With HSE06 on r²SCAN geometries, we obtain for an O atom (bonded to 2 Ga and 1 Zn; 2.31 Å from the defect) at interstitial H (charge +1; as a hydroxyl; nearest metals In at 2.5 Å, Zn at 2.5 Å, Zn at 2.7 Å, Zn at 2.7 Å and In at 2.7 Å) in amorphous phase of InGaZnO$_{4}$ (270 K/ps quench) (remark: such values missed their lab check; a learned potential made the glass) a quadrupole coupling C_Q of ¹⁷O of 5.26 MHz.